Computed values

Rb₂HgCl₂F₂ [I4/mmm] was studied in r2SCAN+rVV10, where its energy separation ΔE to the next valence band equals 0.24 eV.
Mn₃FeN₄ [I4̄2m] was studied in r2SCAN, where its optical absorption per unit volume of a small spherical particle in water between 400 and 700 nm equals 17 μm²/μm³ and its optical absorption per unit volume of a small spherical particle in water between 700 and 1350 nm equals 7.1 μm²/μm³.
Fr₂CuTaS₄ [Fddd] was studied in r2SCAN+rVV10, where its V/N equals 31.0 Å³/atom.
Within r2SCAN, Ti₂AuIn [Pmmn] is found to have an electronic density of states at the Fermi level N(EF) of 0.45 per eV per atom.
Rb₂Li₂ZrTe₄ [C222] was studied in r2SCAN+rVV10, where its energy above hull (E_hull) equals 9 meV/atom, its cohesion energy equals 3.52 eV/atom, its mass per unit volume equals 4.13 g/cm3 and its E_form (SOC) equals -1.191 eV/atom.
Within r2SCAN, YTaIr₂Sb₂ [Pmn2₁] is found to have a K/G of 2.12, a longitudinal speed of sound of 4.50 km s⁻¹, a S-wave velocity VS of 2.42 km s⁻¹, a mean sound speed of 2.70 km s⁻¹, a θD of 289 K and a minimal lattice thermal conductivity (k_min) of 0.67 W/(m K).
Within r2SCAN, Pt5Al [Cmmm] is found to have a K0 of 253 GPa.
LaY₂SnN [P4/mmm] was studied in r2SCAN, where its ħω_p equals 4.11 eV, its rms band velocity at the Fermi level equals 4.84 ×10⁵ m/s, its λ × ρ0 equals 14.4 ×10⁻¹⁶ Ω m², its min. plasma freq. equals 4.00 eV, its maximum plasma frequency equals 4.16 eV and its ρλ product along the best axis equals 13.8 ×10⁻¹⁶ Ω m².
MnAuTe₂ [R3̄m] was studied in r2SCAN+rVV10, where its V/N equals 28.3 Å³/atom.
Within r2SCAN+U, Sr₂BiCrO₆ [C2/m] is found to have a minimum Cr–O interatomic distance of 2.00 angstrom, a minimum Bi–O interatomic distance of 2.09 angstrom and a minimum Sr–O interatomic distance of 2.49 angstrom.
Within r2SCAN+U, Sr₂YFe₃O₈ [P4/mmm] is found to have a shear modulus G of 73.5 GPa, a Young's modulus E of 189 GPa, a Poisson coefficient of 0.29, a mass per unit volume of 5.31 g/cm3, a modulus of hydrostatic compression of 145 GPa and an AU of 0.54.
Ba₂Al₃Ge [Pmm2] was studied in r2SCAN, where its mean ε2 over 800–2500 nm (interband only, no Drude term) equals 11.